Formula & Symmetry & Theory & Result \\
\hline
Cs3YU2Te6 & C2/m, No. 12 & r²SCAN+rVV10 shifted to the HSE06 gap & refractive index at 589 nm for light polarized along b 2.22; n (E ∥ a, λ = 589 nm) 2.23; refractive index along c* at a wavelength of 589 nm 2.36 \\
BS2 (boron disulfide) & P21/c, No. 14 & r²SCAN+rVV10 shifted to the HSE06 gap & refractive index approximately perpendicular to (001) at a wavelength of 589 nm 1.82; refractive index at 589 nm for light polarized at 6° to a 2.37; refractive index at 589 nm for light polarized along b 2.58 \\
GeH3SBr3 & Pc & r²SCAN+rVV10 shifted to the HSE06 gap & refractive index at 589 nm for light polarized along b 2.39; index of refraction at 589 nm for light polarized 13° from the c-axis 2.52; refractive index at 589 nm for light polarized at 14° to a 2.69 \\
KLiMnS2 & I-4m2, No. 119 & r²SCAN shifted to the HSE06 gap & refractive index for 589 nm light polarised normal to the c axis 2.15; n (E ∥ c, λ = 589 nm) 2.01 \\